Within r²SCAN+rVV10 with HSE06 band edges, the BiOCl(001) (matlockite type)–Pt(111) interface is found to have an electron barrier of 0.58 eV.

a Zr3Si2/ZnTe(001) Schottky contact was studied in DFT (r2SCAN), where its interface energy equals 0.29 J/m².

Within r²SCAN+rVV10 with HSE06 band edges, C(100) [Fd-3m]/ZnAs2(100) [P21/c] is found to have a valence offset (film less substrate) of -0.58 eV and a conduction offset (film less substrate) of 3.84 eV.

Within r²SCAN+rVV10, PtSe2(0001) [P-3m1] on an InPO4(010) [Cmcm] substrate (remark: this method failed a lab check: work of separation) is found to have a work of separation of 0.30 J/m².

Nb3Si2(100) [P4/mbm] on GaN(110) [F-43m] was studied in r²SCAN+rVV10 with HSE06 band edges (remark: this method failed a lab check: a barrier's change between two metals on one substrate), where its electron barrier equals 0.72 eV and its hole barrier equals 2.28 eV.

substitutional As on Ge or Si sites at the Si0.75Ge0.25/Si(001) interface (0.84×10¹⁴ atoms/cm²) was studied in DFT (r2SCAN) (remark: the alloy is an ordered stand-in), where its segregation energy (from the interior of Si) equals -0.02 eV and its segregation energy (from the interior of Si0.75Ge0.25) equals 0.03 eV.

BaNiF6(11-20) [R-3m]/ZrO2(11-1) [P21/c] was studied in r²SCAN+rVV10 with HSE06 band edges, where its valence offset (film less substrate) equals -2.68 eV and its conduction offset (film less substrate) equals -3.90 eV.

Within DFT (r2SCAN), AlCa on amorphous ZrO2 (remark: a learned potential made the glass; this method failed a lab check: effective work function on HfO₂) is found to have an effective work function of 3.565 eV.

Within DFT (r2SCAN), a Ru2Si/Si(111) Schottky contact, with segregated Ga is found to have an interface energy of 0.22 J/m².

Within r²SCAN+rVV10, Ba(110) on Si-ended CoSi(111) (FeSi structure) is found to have a spacing of 1.64 Å.

Ru(0001) [P63/mmc] on Sr2PdO3(001) [Immm] was studied in r²SCAN+rVV10 with HSE06 band edges (remark: this method failed a lab check: a barrier's change between two metals on one substrate), where its electron barrier equals 0.63 eV and its hole barrier equals 1.40 eV.

Within r²SCAN+rVV10, 1L-BiOBr supported on Ru(0001) is found to have a unrelaxed work of separation of 0.610 J/m², a spacing of 2.579 Å, a work function of the contact of 5.126 eV and a change of vacuum level on adding the sheet of -0.795 eV.

Within r²SCAN+rVV10, I-42d ZnGeAs2(100) on F-43m GaP(100), fit 2 is found to have a shortest distance across of 2.30 Å.

TaPt2 on 4H-SiC(000-1) was studied in DFT (r2SCAN), where its interface energy equals 1.57 J/m².

the ZnMgSe (Zn content 87.5%)/ZnSe interface on a (110) GaAs substrate was studied in HSE06 with spin–orbit coupling, where its electron barrier from the first layer into the second equals -0.030 eV, its hole barrier from the first layer into the second equals -0.077 eV, its calculated first layer's gap equals 2.425 eV and its calculated second layer's gap equals 2.318 eV.

GeTe(100) [Fm-3m]/MgSb2O6(100) [P42/mnm] was studied in r²SCAN+rVV10 with HSE06 band edges, where its valence offset (film less substrate) equals 3.78 eV and its conduction offset (film less substrate) equals 0.79 eV.

Nb6C5 on 4H-SiC(000-1) was studied in DFT (r2SCAN), where its interface energy equals 1.51 J/m².

Within HSE06 with spin–orbit coupling, CdS0.1875Se0.8125/Hg0.125Cd0.875Se on ZnTe(001) is found to have an electron barrier from the first layer into the second of -0.190 eV, a hole barrier from the first layer into the second of -0.153 eV, a calculated first layer's gap of 1.474 eV and a calculated second layer's gap of 1.132 eV.

Within r²SCAN+rVV10, LaScO3(001) [Pnma] on a Ni(110) [Fm-3m] substrate (remark: an idealized interface; this method failed its lab check) is found to have an inverse interface capacitance with frozen ions of -0.8 m²/F and an added equivalent oxide thickness with frozen ions of -0.3 Å.

Within DFT (r2SCAN), W3Ta on amorphous HfSiO4 (remark: a learned potential made the glass) is found to have a work function of the parted electrode of 4.165 eV and a unrelaxed work of separation of 1.886 J/m².

Nb6C5 on SiGe(110) was studied in DFT (r2SCAN), where its interface energy equals 1.00 J/m².

1L-SnSe2 supported on Ru(10-11) was studied in r²SCAN+rVV10 (remark: the sheet didn't stay whole), where its unrelaxed work of separation equals 5.804 J/m², its spacing equals 1.653 Å, its work function of the contact equals 5.006 eV and its change of vacuum level on adding the sheet equals 0.373 eV.

the Sr0.5Pb0.5Zr0.5Sn0.5O3/SrZrO3 interface on a (001) KTaO3 substrate was studied in a dielectric-dependent hybrid with spin–orbit coupling, where its hole barrier from the first layer into the second equals 1.134 eV, its calculated first layer's gap equals 4.127 eV and its calculated second layer's gap equals 5.897 eV.

Within r²SCAN+rVV10, Fm-3m NdN(100) on P-4m2 Si3Ge(110) [diamond structure (100)] is found to have a work of separation of 1.50 J/m², a shortest distance across of 1.75 Å and an interface dipole of -2.36 eV.